Simulation summary

Q: What does r²SCAN give for CoSiV (Pnma)?
A: The pressure derivative of the band gap is -12.8 meV/GPa, the theoretical dE_g/d ln V is 2.44 eV, the theoretical dE_g^dir/d ln V is 0.27 eV, the volume scaling exponent of the magnetic moment is 5.06 and the bulk modulus under hydrostatic loading is 191 GPa.

Q: What does r2SCAN+U+rVV10 give for O15P5W (P21/m)?
A: The pressure derivative of the band gap is 34.1 meV/GPa, the theoretical dE_g/d ln V is -1.17 eV, the theoretical dE_g^dir/d ln V is -1.17 eV, the volume scaling exponent of the magnetic moment is 0.03 and the bulk modulus under hydrostatic loading is 34.3 GPa.

Q: What does r²SCAN give for Ba2Gd2O13Si4 (C2/c)?
A: The pressure derivative of the band gap is 44.3 meV/GPa, the theoretical dE_g/d ln V is -3.89 eV, the theoretical dE_g^dir/d ln V is -4.01 eV, the volume scaling exponent of the magnetic moment is 0.00 and the bulk modulus under hydrostatic loading is 87.9 GPa.

Task: estimate the r2SCAN+rVV10 result for AlCrLa3Se7 (P1).
Answer: pressure derivative of the band gap -19.7 meV/GPa, theoretical dE_g/d ln V 1.06 eV, theoretical dE_g^dir/d ln V 0.79 eV, volume scaling exponent of the magnetic moment 0.12 and bulk modulus under hydrostatic loading 54.0 GPa

Task: estimate the r2SCAN+rVV10 result for K3Na2P3Sn (Cmce).
Answer: pressure derivative of the band gap 134 meV/GPa, theoretical dE_g/d ln V -3.47 eV, theoretical dE_g^dir/d ln V -2.85 eV and bulk modulus under hydrostatic loading 25.9 GPa

Q: What does r2SCAN+rVV10 give for OPb (Cmce)?
A: The pressure derivative of the band gap is -57.9 meV/GPa, the theoretical dE_g/d ln V is 1.67 eV, the theoretical dE_g^dir/d ln V is 2.80 eV and the bulk modulus under hydrostatic loading is 28.8 GPa.
As measured, OPb (phase not stated) has a bulk modulus of 23.1 GPa.

Task: estimate the r2SCAN+U result for Ba4CaCu2F28Fe4 (C2).
Answer: pressure derivative of the band gap -22.1 meV/GPa, theoretical dE_g/d ln V 0.96 eV, theoretical dE_g^dir/d ln V 0.99 eV, volume scaling exponent of the magnetic moment -0.02 and bulk modulus under hydrostatic loading 43.6 GPa

Task: estimate the r²SCAN result for CoSSb (P213).
Answer: pressure derivative of the band gap 0.4 meV/GPa, theoretical dE_g/d ln V -0.05 eV, theoretical dE_g^dir/d ln V -0.09 eV and bulk modulus under hydrostatic loading 119 GPa